DFT results

Task: estimate the DFT (PBEsol) result for ZnSiN2 (R-3m) (+0.8% biaxial strain in the (0001) plane).
Answer: average volume per atom 8.6 Å³ per atom

Q: What does PET-OMat-S (machine-learned potential) give for SiGe (Pmma) (-1.5% biaxial strain in the (001) plane)?
A: The average volume per atom is 21.5 Å³ per atom.

In experiments on Ti (phase not stated), the resistivity is 42 μΩ cm (293 K, pure bulk).
Q: What does DFT (PBEsol) give for fcc titanium?
A: The ρ(300 K) is 36.1 μΩ-cm.

Q: What does r2SCAN meta-GGA give for Pd2Si2Y (I4/mmm, #139)?
A: The ρ0 × λ (∥ c) is 7.588 10⁻¹⁶ Ω m².